In2Sb2Te3SSe2 (Pm, monoclinic) by rSCAN (remark: doubtful: the gap is so narrow that the bands may be crossed or inverted) -> calculated Eg 0.1 eV
Ba2MnTeO6 (Fm-3m, cubic) by HSE12s (remark: not the ground state) -> calculated Eg 3.2 eV
ZrTaSnS6 (P3m1, trigonal), at the lattice parameters of ZrTaSnSe6 by HSE06+D3(BJ) -> calculated Eg 0.0 eV
YGa2AlN4 (Pmm2, orthorhombic), at the lattice parameters of ScGa2AlN4 by DD-PBE0 -> calculated Eg 3.3 eV
ordered LaTe0.5S0.5 (R-3m, rhombohedral) by r2SCAN -> calculated Eg 0.0 eV
Mg2Ag2Ga2Se3S3 (P1, triclinic) by r2SCAN0 -> calculated Eg 2.6 eV
ordered Sn0.3Si0.7 (I-4m2, tetragonal), at the lattice parameters of Ge3Si7 by PBEsol -> calculated Eg 0.0 eV
tin(II) selenide (SnSe) (I4/m, tetragonal) by HSE06 -> calculated Eg 1.3 eV; vs expt.: SnSe (Pnma): band gap 0.9 eV (approximate)